First-principles data

monoclinic Pb2O3 (space group P21/c, #14), 8 GPa; HSE; calculated Eg (direct): 2.165 eV